Computed values

DFT-PBE gives lutetium copper chromium arsenide (Lu2Cu9Cr3As7) (Pm, no. 6) a maximum site-projected spin moment of 3.290 μB.

PBE+U predicts that lithium gadolinium carbide (Li23Gd6C) (Fm-3m, no. 225) has a maximum site-projected spin moment of 7.120 μB.

DFT-PBE predicts that copper cobalt manganese oxide (Cu2CoMnO4) (I-4m2, no. 119) ((001) plane strained biaxially by +1%) has a maximum site-projected spin moment of 3.463 μB.

PBE+U predicts that magnesium silver iron fluoride (MgAg2FeF7) (Ima2, no. 46) has a maximum site-projected spin moment of 4.420 μB.

rev-vdW-DF2 gives MnTiO2Br2 (Pmm2, no. 25) ((001) plane strained biaxially by +1%) a maximum site-projected spin moment of 4.305 μB, an E_strain of 1.825 meV atom⁻¹ and an average of the two in-plane principal stresses (tension taken as positive) of 1.653 GPa.

LDA+U gives Mn2OS (P21/m, no. 11) a maximum site-projected spin moment of 4.300 μB.

DFT-PBE gives Na2CeTe2F (Cmmm, no. 65) a maximum site-projected spin moment of 0.998 μB.

DFT (LDA) predicts that Nb3Co3Ge2Si (P-62m, no. 189) (remark: doubtful) has a maximum site-projected spin moment of 0.002 μB.

PBE+U gives europium zinc oxide (Eu2ZnO3) (C2/c, no. 15) a maximum site-projected spin moment of 6.730 μB.

PBE+U gives lithium vanadium chromium oxide (Li4VCr3O8) (C2, no. 5) a maximum site-projected spin moment of 2.910 μB.

DFT-PBE gives intermetallic CsFe2In9 (Cmmm, no. 65) a maximum site-projected spin moment of 1.740 μB.

PBE+U predicts that NaMnSi2O6 pyroxene has a maximum site-projected spin moment of 3.860 μB.

DFT-PBE predicts that a sheet of MnBi2S4 has a maximum site-projected spin moment of 4.356 μB.

DFT-r2SCAN predicts that CoTeO4 (P21/c, no. 14) has a maximum site-projected spin moment of 2.690 μB.

DFT-PBE predicts that manganese(II) selenide (R-3m, no. 166) has a maximum site-projected spin moment of 3.990 μB.

DFT-r2SCAN gives H4CuO2Cl2 (C2/m, no. 12) (remark: not the ground state) a maximum site-projected spin moment of 0.670 μB.